Computed values

DFT (r2SCAN) run on a-InGaO (In:Ga = 3:1), O atom (bonded to 3 In; 2.20 Å from the defect) at an O vacancy (charge +2; the missing O was bonded to 3 In and 1 Ga; nearest metals In at 2.2 Å, Ga at 2.2 Å, In at 2.3 Å, In at 2.5 Å and In at 3.3 Å) (remark: not checked against measurements; a learned potential made the glass; the structure isn't a minimum in HSE06; without the cell's charged background, about 0.2 eV higher per unit of positive charge; with the core hole its sign may differ) finished: O 1s binding energy shift without final-state effects, relative to the O average in the defect-free film = 0.17 eV, initial-state chemical shift of the O 1s XPS binding energy from the same atom's defect-free value = 0.62 eV
DFT (r2SCAN) run on amorphous phase of In-Ga-Zn-O with 4:1:1 cation stoichiometry, O atom (bonded to 3 In; 3.30 Å from the defect) at interstitial H (charge +1; as a hydroxyl; nearest metals In at 2.4 Å, In at 2.6 Å, In at 2.7 Å, Ga at 2.8 Å and Ga at 2.8 Å) (remark: not checked against measurements; a learned potential made the glass; includes a lasting rearrangement of the glass; without the cell's charged background, about 0.2 eV higher per unit of positive charge; with the core hole its sign may differ) finished: O 1s binding energy shift without final-state effects, relative to the O average in the defect-free film = -0.56 eV, initial-state chemical shift of the O 1s XPS binding energy from the same atom's defect-free value = -0.05 eV